Simulation summary

According to DD-PBE0 on HSE06 geometries, the Si–Ca complex (SiZr–CaZr) in monoclinic ZrO2 (charge -1, spin 1/2, about C1 symmetry, nucleus: Zr with 7 O at 2.03 to 2.24 Å, 2.22 Å from the atom with the most spin) (remark: this charge is never the stable one; the isotropic part is numerically unsure by about 3 MHz; the isotropic part lacks core polarization) has a ⁹¹Zr isotropic hyperfine coupling constant of 6.83 MHz.